We ran rev-vdW-DF2 on PbSi4C2Ge3 (space group R3m, No. 160) (-1.2% (0001) biaxial strain) and found that its average DOS within approximately ±0.2 eV of the Fermi level is 0.265 states/eV per atom, its strain energy per atom is 3.103 meV per atom and its average in-plane stress (tensile positive) is -2.432 GPa.